Calculated properties

* triclinic NaAlP2Se4S2 (space group No. 1): PET-MAD-S 1.6+D3(BJ) (machine-learned potential) E_f -0.68 eV atom⁻¹
* monoclinic InGaAl2Sb3As (space group No. 8): r2SCAN E_f -0.30 eV atom⁻¹
* monoclinic CsLiMgTe2 (space group No. 12): PBEsol+D3(BJ) (remark: doubtful: it includes the strain energy of another functional's geometry) E_f -1.01 eV atom⁻¹
* trigonal YGa4AlN6 (space group No. 156): LDA (remark: doubtful: it includes the strain energy of another functional's geometry) E_f -1.03 eV atom⁻¹
* LuPdAs (space group Pnma): TPSS (remark: doubtful: it includes the strain energy of another functional's geometry) E_f -1.24 eV atom⁻¹
* SrAgGaN (space group P4/nmm): r2SCAN E_f -0.51 eV atom⁻¹
* tetragonal ZrPtCoZn (space group No. 119): r2SCAN E_f -0.62 eV atom⁻¹
* cubic Nb6PtSn (space group No. 200): PBEsol E_f -0.29 eV atom⁻¹
* Hg2Zn3S4Se (space group R3m): r2SCAN E_f -0.63 eV atom⁻¹
* orthorhombic germanium carbide (space group No. 40): rev-vdW-DF2 E_f 0.84 eV atom⁻¹
* monoclinic Pd2B (space group No. 12): r²SCAN+rVV10 E_f -0.18 eV atom⁻¹
* monoclinic K2H2Te (space group No. 15): MACE-MPA-0 (machine-learned potential) E_f -0.67 eV atom⁻¹
* TaRhIrAl (space group Pmmm): MACE-MPA-0 (machine-learned potential) E_f -0.65 eV atom⁻¹
* rhombohedral Pb2ZnSnSe4 (space group No. 166): AM05 (remark: doubtful: it includes the strain energy of another functional's geometry) E_f -0.48 eV atom⁻¹
* triclinic HgAl2SeTe3 (space group No. 1): r²SCAN+rVV10 (remark: doubtful: it includes the strain energy of another functional's geometry) E_f -0.53 eV atom⁻¹
* rhombohedral NaNCO (space group No. 148): PBEsol E_f -0.18 eV atom⁻¹
* trigonal TiVInC (space group No. 164): r2SCAN E_f -0.64 eV atom⁻¹
* tetragonal CsSrH2F (space group No. 123): r2SCAN E_f -1.55 eV atom⁻¹
* tetragonal BaCa4Mg (space group No. 123): SevenNet-0 (machine-learned potential) E_f -0.03 eV atom⁻¹
* trigonal Sc3HfAl2C2 (space group No. 156): r2SCAN E_f -0.63 eV atom⁻¹
* orthorhombic scandium oxybromide (space group No. 74): r²SCAN+D3(BJ) E_f -3.02 eV atom⁻¹
* TaNb3Cr8 (space group P-4m2): PBEsol E_f -0.05 eV atom⁻¹
* monoclinic Ga4AlP2Sb3 (space group No. 8): r2SCAN E_f -0.33 eV atom⁻¹
* trigonal B4P3Sb (space group No. 156): LDA E_f -0.11 eV atom⁻¹